[PBEsol] tetragonal CaIrGa3 (I4mm, tetragonal), using the CaIrSn3 cell parameters (remark: doubtful: a control may not isolate what it is meant to, or may not be quite as described): resistivity times mean free path, ρλ (along c) = 17.11 10⁻¹⁶ Ω m²
[r2SCAN] WPtRh (I4mm): resistivity times mean free path, ρλ (along c) = 18.03 10⁻¹⁶ Ω m²
[r2SCAN] rhombohedral TiTa4 (R-3m, rhombohedral): resistivity times mean free path, ρλ (along c) = 6.342 10⁻¹⁶ Ω m²
[r2SCAN] ScCu5 (P6/mmm): resistivity times mean free path, ρλ (along c) = 6.051 10⁻¹⁶ Ω m²
[PBEsol] hcp Rh (P63/mmc), at 12 GPa: resistivity times mean free path, ρλ (along c) = 2.591 10⁻¹⁶ Ω m²
[r2SCAN] tetragonal Sc2N (I4_1/amd, tetragonal): resistivity times mean free path, ρλ (along c) = 16.88 10⁻¹⁶ Ω m², energy relative to the P63mc structure = 10.64 meV/atom
[r2SCAN] SrPt2Cu3 (P6/mmm): resistivity times mean free path, ρλ (along c) = 11.62 10⁻¹⁶ Ω m²
[r2SCAN] TiAl2Si2 (P-3m1) (remark: doubtful): resistivity times mean free path, ρλ (along c) = 85.88 10⁻¹⁶ Ω m²
[PBEsol] hexagonal zirconium mononitride (P-62m, hexagonal): resistivity times mean free path, ρλ (along c) = 7.542 10⁻¹⁶ Ω m²
[PBEsol] rhombohedral ZnSi (R-3m, rhombohedral), using the ZnAl cell parameters: resistivity times mean free path, ρλ (along c) = 6.069 10⁻¹⁶ Ω m²
[r2SCAN] tetragonal HfRuN (P4/nmm, tetragonal): resistivity times mean free path, ρλ (along c) = 69.55 10⁻¹⁶ Ω m²
[r2SCAN] tetragonal BaAgGaSn2 (I-4m2, tetragonal): resistivity times mean free path, ρλ (along c) = 47.04 10⁻¹⁶ Ω m²
[PBEsol] hexagonal LaRuZn (P-6m2, hexagonal): resistivity times mean free path, ρλ (along c) = 17.43 10⁻¹⁶ Ω m²
[r2SCAN] tetragonal BaPdInZn2 (I4mm, tetragonal): resistivity times mean free path, ρλ (along c) = 21.18 10⁻¹⁶ Ω m²
[PBEsol] hexagonal TiRu2 (P-6m2, hexagonal), using the MoRu2 cell parameters: resistivity times mean free path, ρλ (along c) = 10.44 10⁻¹⁶ Ω m²
[PBEsol] tetragonal CuNiSb (P4/nmm, tetragonal), using the RhNiSb cell parameters: resistivity times mean free path, ρλ (along c) = 9.873 10⁻¹⁶ Ω m²
[PBEsol] tetragonal Sr2AgGa (P4/mmm, tetragonal): resistivity times mean free path, ρλ (along c) = 14.15 10⁻¹⁶ Ω m², Poisson's ratio (Hill average) = 0.267, longitudinal speed of sound in a polycrystal = 3.335 km/s, transverse speed of sound in a polycrystal = 1.879 km/s, elastic Debye temperature = 204.5 K
[r2SCAN] Sc2In2C (R-3m): resistivity times mean free path, ρλ (along c) = 112.7 10⁻¹⁶ Ω m²
[r2SCAN] trigonal CaIn2Sn2 (P-3m1, trigonal): resistivity times mean free path, ρλ (along c) = 78.56 10⁻¹⁶ Ω m²
[PBEsol] hexagonal SrMg2Ag3 (P6/mmm, hexagonal): resistivity times mean free path, ρλ (along c) = 7.955 10⁻¹⁶ Ω m²
[PBEsol] rhombohedral YLiAu4 (R3m, rhombohedral), using the YPdAu4 cell parameters: resistivity times mean free path, ρλ (along c) = 49.87 10⁻¹⁶ Ω m²
[r2SCAN] rhombohedral La2Rh3Au (R-3m, rhombohedral): resistivity times mean free path, ρλ (along c) = 15.32 10⁻¹⁶ Ω m²
[PBEsol] rhombohedral AgAuSn (R-3m, rhombohedral): resistivity times mean free path, ρλ (along c) = 21.89 10⁻¹⁶ Ω m²
[r2SCAN] tetragonal MgZrAg (P4/nmm, tetragonal): resistivity times mean free path, ρλ (along c) = 19.46 10⁻¹⁶ Ω m²